4H-SiC(0001) with each top-layer Si atom saturated by one H, recoil ejection of C from the surface, single trajectory, 19.69 eV given to the C 2.10 Å lower than the top atom of the slab (4 C-Si bonds to the surface), directed 25° off the outward normal along a random unobstructed azimuth, 0.98 nm² lateral cell, 0 K | r²SCAN molecular dynamics | kinetic energy of the C along the normal (at 35.49 fs): 1.53 eV | kinetic energy of the C along the normal (at 47.46 fs): 0.93 eV | kinetic energy of the C along the normal (at 60.97 fs): 0.64 eV | kinetic energy of the C along the normal (at 77.66 fs): 0.49 eV